DFT results

CaPdAlSi2 (space group #119) (biaxial ε_∥ = +3.6%, (100) plane) was studied in DFT (r2SCAN), where its density of states N(E) averaged over approximately E_F ± 0.2 eV equals 0.204 states/eV per atom, its ΔE vs. the undeformed cell equals 27.68 meV per atom and its average in-plane stress (σ_xx + σ_yy)/2 (tensile > 0) equals 6.697 GPa.

Mo6Ge2P (space group #189) (at the lattice parameters of V6Ge2P) was studied in hybrid DFT (HSE06), where its density of states N(E) averaged over approximately E_F ± 0.2 eV equals 0.436 states/eV per atom.

Ti2Sn (space group #139) (strained +3.6% in shear between [001] and [100]) was studied in hybrid DFT (HSE06), where its density of states N(E) averaged over approximately E_F ± 0.2 eV equals 0.753 states/eV per atom, its Fermi velocity averaged over the Fermi surface equals 2.263 10⁵ m/s, its ΔE vs. the undeformed cell equals 6.605 meV per atom and its shearing stress equals 3.308 GPa.

Within DFT-LDA, TaTi3Sb2P2 (space group P3m1) (on the lattice of ZrTi3Sb2P2) is found to have a density of states N(E) averaged over approximately E_F ± 0.2 eV of 0.445 states/eV per atom.

Within r2SCAN-L, ThSiSe (space group #139) (strained +3% in shear between [110] and [001]) is found to have a density of states N(E) averaged over approximately E_F ± 0.2 eV of 0.131 states/eV per atom, a ΔE vs. the undeformed cell of 3.918 meV per atom and a shearing stress of 1.763 GPa.

Hf2GaC (space group #166) (-1.5% strain applied along the [11-20] axis) was studied in hybrid DFT (HSE06), where its density of states N(E) averaged over approximately E_F ± 0.2 eV equals 0.229 states/eV per atom, its Fermi velocity averaged over the Fermi surface equals 6.624 10⁵ m/s, its ΔE vs. the undeformed cell equals 2.983 meV per atom and its σ (uniaxial, tension positive) equals -3.991 GPa.

Ba2ErSbO6 (space group Fm-3m) was studied in DFT (r2SCAN), where its density of states N(E) averaged over approximately E_F ± 0.2 eV equals 0.754 states/eV per atom, its spin polarization near E_F equals -100 % and its largest local spin magnetic moment μ_spin equals 2.878 μB.

HfZrN (space group Pmn21) was studied in DFT-LDA, where its density of states N(E) averaged over approximately E_F ± 0.2 eV equals 0.489 states/eV per atom.

Within hybrid DFT (HSE06), ZrCoNiSi2 (space group #119) (-2% strain applied along the [001] axis) is found to have a density of states N(E) averaged over approximately E_F ± 0.2 eV of 0.242 states/eV per atom, a spin polarization near E_F of 16.71 %, a largest local spin magnetic moment μ_spin of 1.502 μB, a ΔE vs. the undeformed cell of 3.743 meV per atom and a σ (uniaxial, tension positive) of -4.391 GPa.

Sc3C2 (space group P-3m1) was studied in DFT (r2SCAN), where its density of states N(E) averaged over approximately E_F ± 0.2 eV equals 0.329 states/eV per atom.

Within rev-vdW-DF2, AuPt (space group #187) is found to have a density of states N(E) averaged over approximately E_F ± 0.2 eV of 1.397 states/eV per atom and a Fermi velocity averaged over the Fermi surface of 2.798 10⁵ m/s.

Within DFT (PBEsol), MoSi2-type Au2Al (-0.8% strain applied along the [110] axis) is found to have a density of states N(E) averaged over approximately E_F ± 0.2 eV of 0.236 states/eV per atom, a Fermi velocity averaged over the Fermi surface of 11.55 10⁵ m/s, a ΔE vs. the undeformed cell of 0.381 meV per atom and a σ (uniaxial, tension positive) of -0.938 GPa.

Cu6MgAl (space group #187) was studied in DFT (PBEsol) (remark: doubtful), where its density of states N(E) averaged over approximately E_F ± 0.2 eV equals 0.330 states/eV per atom.

Sc2C (space group P-3m1) (+1% biaxial strain in the (0001) plane, other dimensions held) was studied in MS-PBEl, where its density of states N(E) averaged over approximately E_F ± 0.2 eV equals 0.821 states/eV per atom, its Fermi velocity averaged over the Fermi surface equals 2.140 10⁵ m/s, its ΔE vs. the undeformed cell equals 2.396 meV per atom and its average in-plane stress (σ_xx + σ_yy)/2 (tensile > 0) equals 2.309 GPa.

Within BEEF-vdW, C11b Cr2Al (space group I4/mmm) (+2% uniaxial strain along [100]) is found to have a density of states N(E) averaged over approximately E_F ± 0.2 eV of 0.900 states/eV per atom, a Fermi velocity averaged over the Fermi surface of 2.586 10⁵ m/s, a ΔE vs. the undeformed cell of 3.879 meV per atom and a σ (uniaxial, tension positive) of 5.000 GPa.

FeSi (space group #221) (under 3 GPa pressure) was studied in MS2, where its density of states N(E) averaged over approximately E_F ± 0.2 eV equals 0.065 states/eV per atom.

Within r2SCAN+rVV10, CoCuW2P4 (space group #164) is found to have a density of states N(E) averaged over approximately E_F ± 0.2 eV of 0.411 states/eV per atom.

LaPdGa3 (space group #107) was studied in DFT (PBEsol), where its density of states N(E) averaged over approximately E_F ± 0.2 eV equals 0.446 states/eV per atom, its modulus of rigidity (Hill average) equals 39.33 GPa, its VRH Young's modulus equals 103.4 GPa, its second-order elastic constant C11 equals 143.5 GPa, its second-order elastic constant C12 equals 50.77 GPa and its second-order elastic constant C13 equals 77.70 GPa.

Within WC, Hf4RhZn (space group #123) (biaxial ε_∥ = +1%, (001) plane) is found to have a density of states N(E) averaged over approximately E_F ± 0.2 eV of 0.619 states/eV per atom.

Within DFT-LDA, TaZr3C2N2 (space group #187) is found to have a density of states N(E) averaged over approximately E_F ± 0.2 eV of 0.367 states/eV per atom.

Within r2SCAN+SOC, MgCuPtAl (space group #216) is found to have a density of states N(E) averaged over approximately E_F ± 0.2 eV of 0.281 states/eV per atom and a Fermi velocity averaged over the Fermi surface of 10.78 10⁵ m/s.

Zr3TiP2Se4 (space group #6) was studied in HSE06+D3(BJ) (remark: doubtful), where its density of states N(E) averaged over approximately E_F ± 0.2 eV equals 0.294 states/eV per atom.

ZrRuRhGa (space group F-43m) was studied in DFT (PBEsol), where its density of states N(E) averaged over approximately E_F ± 0.2 eV equals 0.100 states/eV per atom.

YTi2Fe3 (space group P4/mmm) was studied in mBEEF, where its density of states N(E) averaged over approximately E_F ± 0.2 eV equals 0.346 states/eV per atom.